HSE06 hybrid DFT run on AgPbOBr (No. 129) finished: theoretical smallest direct gap = 1.187 eV
r²SCAN+rVV10 run on Ni2Ag2In5Bi (No. 156), biaxially strained by +1.5% in the (0001) plane finished: energy relative to the unstrained cell = 3.152 meV/atom, mean in-plane stress, positive in tension = 1.622 GPa
DFT-LDA run on CsKCa2Bi2 (No. 99) finished: theoretical smallest direct gap = 0.984 eV
DFT-LDA run on Cd8SeTe7 (Pmm2) finished: theoretical band gap = 0.33 eV
r2SCAN meta-GGA run on Be2Ge2P3Sb (C2), on the lattice of Be2Ge2P3As finished: mean distance to the nearest neighbour = 2.195 Å, mean distance from the Sb site to its 4 nearest neighbours = 2.445 Å
r2SCAN meta-GGA run on CaIn2SrCl6 (No. 146) (remark: doubtful) finished: hole mass (harmonic mean over directions) = 4.363 m_e
SOGGA run on K3AlF6 (No. 225), initial space group: Fm-3m finished: theoretical smallest direct gap = 6.428 eV
PET-OMat-S (machine-learned potential) run on HfPtVS6 (No. 149) (remark: doubtful: it includes the strain energy of another functional's geometry) finished: formation energy = -0.83 eV/atom
HSE06+D3 run on VS2H (No. 160), uniaxial strain ∥ [1-100]: +2% finished: lattice constant a = 3.132 Å, lattice constant c = 18.90 Å, density = 3.649 g/cm³, mean distance to the nearest neighbour = 2.071 Å, shortest distance from V to its first shell of neighbours = 1.785 Å, longest distance from V to its first shell of neighbours = 1.819 Å
optPBE-vdW run on Hg2STe (No. 160) finished: volume = 32.3 Å³/atom
HSE03 run on HfTiZr4Si4 (No. 83) finished: volume = 18.0 Å³/atom
DFT-LDA run on Li7Cu (Cmmm) finished: density of states within about 0.2 eV of the Fermi level = 0.393 states/eV per atom
GGA-PBEsol run on Rb2NaSbO4 (No. 82), fixed K2NaSbO4 cell finished: shear modulus (Hill average) = 8.20 GPa, Young's modulus (Hill average) = 23.12 GPa, elastic constant C11 = 90.40 GPa, elastic constant C12 = 37.11 GPa, elastic constant C13 = 40.41 GPa
GAM run on CdGeS2 (No. 123), fixed MgGeS2 cell finished: elastic constant C33 = 164.5 GPa, elastic constant C44 = 33.70 GPa, Poisson's ratio (Hill average) = 0.281, longitudinal speed of sound in a polycrystal = 5.148 km/s, transverse speed of sound in a polycrystal = 2.839 km/s, elastic Debye temperature = 348.5 K
GGA-PBEsol run on MnGa2SbO8 (Cmmm), at 15 GPa finished: volume = 9.6 Å³/atom
DFT-LDA run on ZrCo5 (No. 216) finished: lowest optical phonon at the zone centre (negative if imaginary) = 117.6 cm⁻¹